According to HSE06, Si at the Ge position in GeLa3Se2 [C2/m] (1 out of 5) has a substitutional energy of 0.4 eV.

At the vdW-DF2 level, Ru substituting for Co in Sc4CoAl3 [P4/mmm] (1 in 4) (remark: doubtful: it includes the strain energy of another functional's geometry) shows a substitutional energy of -0.7 eV.

At the LDA level, Mg at the P position in Ag3PS4 [Pmn21] (1 out of 4) (remark: doubtful: it includes the strain energy of another functional's geometry) shows a substitutional energy of 0.8 eV.

According to r²SCAN, La at the Sr position (site 2 of 2) in BaCuSr2 [R3m] (1 out of 14) has a substitutional energy of 0.1 eV.

At the SevenNet-l3i5 (machine-learned potential) level, Ni at the Ge position in A15 GeNb3 [Pm-3n] (1 out of 8) shows a substitutional energy of 0.6 eV.

According to mBEEF, Si substituting for As (site 2 of 4) in Al3B3As4Sb2 [P3m1] (1 in 12) (remark: doubtful: it includes the strain energy of another functional's geometry) has a substitutional energy of 0.4 eV.

According to LDA, In at the Mo position (next to 6 Se) in Mo3NbSe4Te4 [P3m1] (1 out of 9) (remark: doubtful: it includes the strain energy of another functional's geometry) has a substitutional energy of 3.2 eV.

According to BEEF-vdW, Ga at the B position (site 5 of 5) in B7Mg [Imma] (1 out of 56) (remark: doubtful: it includes the strain energy of another functional's geometry) has a substitutional energy of 3.2 eV.

According to PET-OMat-S (machine-learned potential), Pt at the Pd position (4-fold site) in As4Ca2MgPd3 [P-4m2] (1 out of 12) has a substitutional energy of 0.1 eV.

At the BLYP level, Nb substituting for Ti in BaSrTiSe4 [P21/m] (1 in 4) (remark: doubtful: it includes the strain energy of another functional's geometry) shows a substitutional energy of 1.9 eV.

At the r²SCAN+D3(BJ) level, Sc at the Ge position in beta-Ge3N4 (1 out of 12) shows a substitutional energy of -1.0 eV.

At the AM05 level, Zn at the Au position in AuCuGa2La [Cmme] (1 out of 6) (remark: doubtful: it includes the strain energy of another functional's geometry) shows a substitutional energy of 0.3 eV.